First-principles data

## tetragonal CuGaS₂ (101)/hexagonal BeO (112̄0)
r²SCAN+rVV10 with HSE06 band edges results
valence offset (film less substrate): 3.39 eV
conduction offset (film less substrate): -4.02 eV

## cubic Cu₃NbS₄ (110)/orthorhombic LaFeO₃ (100)
r²SCAN+rVV10 with HSE06 band edges results
valence offset (film less substrate): 1.35 eV
conduction offset (film less substrate): 0.27 eV

## monoclinic Y₂GeO₅ (201̄)/cubic LaAlO₃ (110)
r²SCAN+rVV10 with HSE06 band edges results
valence offset (film less substrate): 0.10 eV
conduction offset (film less substrate): 1.09 eV

## monoclinic ZnV₂O₆ (001)/trigonal SrMg₂Bi₂ (0001)
r²SCAN+rVV10 with HSE06 band edges results
valence offset (film less substrate): -3.53 eV
conduction offset (film less substrate): -0.52 eV

## wurtz-stannite Cu₂CdSiS₄ (010)/β-FeSi₂ (110)
r²SCAN+rVV10 with HSE06 band edges results
valence offset (film less substrate): -1.14 eV
conduction offset (film less substrate): -0.41 eV

## cubic GaAs (110)/tetragonal Ga₂AsP (100) [zincblende (110)]
r²SCAN+rVV10 with HSE06 band edges results
remark: not checked against measurements
valence offset (film less substrate): 0.23 eV
conduction offset (film less substrate): -0.22 eV

## tetragonal SrCu₂O₂ (100)/rhombohedral MgPdF₆ (011̄2)
r²SCAN+rVV10 with HSE06 band edges results
valence offset (film less substrate): 2.59 eV
conduction offset (film less substrate): 1.45 eV

## hexagonal MoSe₂ (0001)/zinc-blende ZnTe (110)
r²SCAN+rVV10 with HSE06 band edges results
valence offset (film less substrate): 0.06 eV
conduction offset (film less substrate): -0.58 eV

## orthorhombic LaYO₃ (100)/hexagonal WSe₂ (0001)
r²SCAN+rVV10 with HSE06 band edges results
valence offset (film less substrate): -1.55 eV
conduction offset (film less substrate): 3.39 eV

## tetragonal SnO₂ (101)/wurtzite-derived Mg₂PN₃ (100)
r²SCAN+rVV10 with HSE06 band edges results
valence offset (film less substrate): -1.11 eV
conduction offset (film less substrate): -3.41 eV

## Immm CsO(011) on P213 RuSi(110)
r²SCAN+rVV10 with HSE06 band edges results
valence offset (film less substrate): -0.48 eV
conduction offset (film less substrate): 2.05 eV

## rhombohedral AlF₃ (101̄4)/tetragonal AlInAs₂ (112) [zincblende (110)]
r²SCAN+rVV10 with HSE06 band edges results
valence offset (film less substrate): -7.22 eV
conduction offset (film less substrate): 2.13 eV

## cubic CdTe (100)/trirutile ZnSb₂O₆ (100)
r²SCAN+rVV10 with HSE06 band edges results
valence offset (film less substrate): 2.44 eV
conduction offset (film less substrate): 0.92 eV

## tetragonal AlInP₂ (100) [zincblende (110)]/cubic Si (100)
r²SCAN+rVV10 with HSE06 band edges results
valence offset (film less substrate): -0.44 eV
conduction offset (film less substrate): 0.63 eV

## orthorhombic RuP₂ (010)/rhombohedral LaAlO₃ (112̄0)
r²SCAN+rVV10 with HSE06 band edges results
valence offset (film less substrate): 1.72 eV
conduction offset (film less substrate): -2.48 eV

## orthorhombic ScAlN₂ (010) [wurtzite (10-10)]/cubic SrTe (100)
r²SCAN+rVV10 with HSE06 band edges results
valence offset (film less substrate): -0.41 eV
conduction offset (film less substrate): 1.60 eV

## F-43m GaSb(110) on I-42d AgInSe2(110)
r²SCAN+rVV10 with HSE06 band edges results
remark: not checked against measurements
valence offset (film less substrate): 1.08 eV
conduction offset (film less substrate): 0.81 eV

## tetragonal ZnSnP₂ (110)/cubic Si (110)
HSE06 hybrid DFT results
remark: not checked against measurements
valence offset (film less substrate): -0.24 eV
conduction offset (film less substrate): 0.35 eV

## zinc-blende AlSb (110)/cubic CdSe (110)
r²SCAN+rVV10 with HSE06 band edges results
valence offset (film less substrate): 1.17 eV

## hexagonal SrCuAs (112̄0)/orthorhombic ThSe₂ (001)
r²SCAN+rVV10 with HSE06 band edges results
valence offset (film less substrate): 1.09 eV
conduction offset (film less substrate): 0.56 eV

## P-3m1 SrMg2Sb2(10-11) on P212121 BaGeO3(001)
r²SCAN+rVV10 with HSE06 band edges results
valence offset (film less substrate): 4.48 eV
conduction offset (film less substrate): 0.27 eV

## tetragonal CuAlS₂ (110)/tetragonal Si₃Ge (112) [diamond structure (110)]
r²SCAN+rVV10 with HSE06 band edges results
remark: not checked against measurements
valence offset (film less substrate): -1.47 eV
conduction offset (film less substrate): 0.84 eV

## Fm-3m BaTe(100) on I4/mmm Ca4As2O(001)
r²SCAN+rVV10 with HSE06 band edges results
valence offset (film less substrate): -0.79 eV
conduction offset (film less substrate): -0.61 eV

## tetragonal InGaP₂ (100) [zincblende (110)]/SiO₂ (100) (P4₁2₁2)
r²SCAN+rVV10 with HSE06 band edges results
valence offset (film less substrate): 3.15 eV
conduction offset (film less substrate): -2.63 eV